Formula	Symmetry	System	Functional	Remark	Result
Ni	Fm-3m	-	r²SCAN on rescaled PBEsol geometries	not checked against measurements	bulk ballistic conductance per area at 300 K (along [111]) 1.61 ×10¹⁵ S/m²
Pd2Al3	P-3m1	-	PBEsol on rescaled r²SCAN geometries	not checked against measurements	bulk ballistic conductance per area at 300 K (along [0001]) 0.460 ×10¹⁵ S/m²
Al3Zr (zirconium trialuminide)	No. 139	D023 structure	PBEsol + non-self-consistent spin-orbit coupling on rescaled r²SCAN geometries	not checked against measurements	bulk ballistic conductance per area at 300 K (along [1-10]) 0.434 ×10¹⁵ S/m²
Al3 Os2	No. 139	-	PBEsol on rescaled r²SCAN geometries	not checked against measurements	bulk ballistic conductance per area at 300 K (along [010]) 0.558 ×10¹⁵ S/m²
TaN (tantalum(III) nitride)	No. 225	-	RPBE on rescaled r²SCAN geometries	not checked against measurements	bulk ballistic conductance per area at 300 K (along [111]) 1.66 ×10¹⁵ S/m²
W2N (ditungsten nitride)	No. 141	-	PBEsol on rescaled r²SCAN geometries	not checked against measurements	bulk ballistic conductance per area at 300 K (along [1-1-1]) 0.842 ×10¹⁵ S/m²